Li incorporated on the Ga sublattice next to Si incorporated on the Ga sublattice (Li_Ga–Si_Ga) in wurtzite gallium mononitride (P63mc) (charge +1, spin 1, about C1 symmetry, nucleus: Ga with 4 N at 1.93 to 1.98 Å, 1.94 Å from the atom with the most spin) was studied in PBEsol on HSE06 geometries (remark: the isotropic part lacks core polarization), where its isotropic ⁶⁹Ga hyperfine coupling a equals -37.7 MHz and its axial ⁶⁹Ga hyperfine coupling b (A∥ = a + 2b) equals 1.02 MHz.
Within PBEsol on HSE06 geometries, Mg incorporated on the Ga sublattice next to S incorporated on the O sublattice (Mg_Ga–S_O) in monoclinic gallium sesquioxide (charge 0, spin 1/2, on the O site with 3 Ga at a mean 1.91 Å and the Ga site with 6 O at a mean 2.00 Å, about C1 symmetry, nucleus: Ga with 5 O at 1.93 to 2.08 Å and 1 S at 2.33 Å, 2.33 Å from the atom with the most spin) (remark: this charge is never the stable one; the isotropic part lacks core polarization) is found to have an isotropic ⁶⁹Ga hyperfine coupling a of -35.4 MHz and an axial ⁶⁹Ga hyperfine coupling b (A∥ = a + 2b) of -0.43 MHz.